First-principles data

Compound; Space group; Functional; Result
TaWPd₆; Pmm2, no. 25; DFT-r2SCAN; resistivity times mean free path along worst axis 31.9 ×10⁻¹⁶ Ω m²
V₂WSi₂; P4/mbm, no. 127; DFT-r2SCAN; "shear modulus 126 GPa; Young's modulus 319 GPa; Poisson ratio 0.26; density 8.50 g/cm³; hydrostatic bulk modulus 220 GPa; universal anisotropy index 0.15"
Sr₂NiCu₃Si₂; P3m1, no. 156; DFT-r2SCAN; calculated band gap 0.00 eV
MnSc₂Se₂S₂; Cm, no. 8; DFT-r2SCAN; largest spin moment within a sphere 4.30 μB